With revTPSS, we obtain for Ba1 Li2 S1 Se3 Si1 [Cm, no. 8] a theoretical widest gap near the Fermi level of 2.247 eV and a theoretical gap between filled and empty levels of 2.247 eV.